Computed values

Q: What does DFT-HSE06 give for Ir4Bi3AsS4 (space group R3)?
A: The crystallographic density Dx is 11.89 g/cm^3, the mean nearest-neighbour (NN) spacing is 2.449 Å, the lattice parameter a is 8.516 Å, the c-axis length is 10.66 Å, the mean Bi–neighbor distance (4 nearest neighbors) is 2.629 Å and the mean As–neighbor distance (4 nearest neighbors) is 2.478 Å.

Task: estimate the DFT-PBEsol result for Ag3AuSn4Sb4 (space group Pc).
Answer: crystallographic density Dx 8.391 g/cm^3, mean nearest-neighbour (NN) spacing 2.794 Å, lattice parameter a 7.191 Å, b lattice parameter 7.446 Å, c-axis length 10.96 Å and β (conventional cell) 91.19 °

Q: What does DFT-r2SCAN give for Y6AsS5 (space group C2/m)?
A: The crystallographic density Dx is 4.901 g/cm^3, the mean nearest-neighbour (NN) spacing is 2.780 Å, the lattice parameter a is 6.838 Å, the b lattice parameter is 11.82 Å, the c-axis length is 6.832 Å and the β (conventional cell) is 109.4 °.

Task: estimate the DFT-r2SCAN result for Ni3Co2Pt (space group Pm).
Answer: crystallographic density Dx 11.71 g/cm^3, mean nearest-neighbour (NN) spacing 2.465 Å, lattice parameter a 6.181 Å, b lattice parameter 2.567 Å, c-axis length 8.743 Å and β (conventional cell) 90.34 °